{"formula": "tetragonal GeO2", "case": "Ga_Ge, with the pure elements as reservoirs", "xc": "HSE06", "remark": "not checked against measurements", "defect formation energy at mid-gap [eV]": 0.30, "most stable charge state with the Fermi level at midgap [e]": -1, "formation energy at the VBM for charge state 0 [eV]": 1.97, "formation energy at the VBM for charge state -1 [eV]": 2.21}
{"formula": "amorphous SiO2 with 4.1 OH per nm²", "case": "Cl atom (in a molecule with no bond to the surface; bonded to Si; accepting 2 H bonds from O) of intact adsorbed SiMe3Cl, coverage 0.69 per nm²", "xc": "PBEsol ΔSCF on r2SCAN+rVV10 geometries", "remark": "its lab check passed, but had no case like this; one small patch, and a learned potential made the glass; the surface is metastable, as it has a lower form", "Cl 2p3/2 core ionization energy (relative to the vacuum level of the surface with no adsorbate, calibrated using one experimental peak) [eV]": 205.39}
{"formula": "rutile SnO2", "case": "Si_Sn, charge +1, spin 1/2, about C2v symmetry, nucleus: Sn with 6 O at 2.05 to 2.12 Å, 3.64 Å from the atom with the most spin, mean of 2 alike", "xc": "DD-PBE0 on HSE06 geometries", "Voronoi spin population of the atom [electrons]": -0.001}
{"formula": "amorphous In-Ga-Zn oxide (In:Ga:Zn = 5:1:3)", "case": "O atom (neighbours Ga at 1.82 Å (which has 4 O), In at 2.19 Å (6 O), In at 2.21 Å (6 O); 2.72 Å from the defect) at an O vacancy holding one H (charge +1; as H on metal; the missing O was bonded to 2 In and 1 Zn; nearest metals In at 2.1 Å, In at 2.1 Å, Zn at 2.2 Å, In at 3.2 Å and Zn at 3.2 Å)", "xc": "r²SCAN", "remark": "not checked against measurements; a learned potential made the glass; without the cell's charged background, about 0.2 eV higher per unit of positive charge; with the core hole its sign may differ", "O 1s BE shift (initial state only) vs. mean O BE of the defect-free film [eV]": 0.14, "initial-state contribution to the O 1s binding energy shift, referenced to the same atom with no defect present [eV]": 0.31}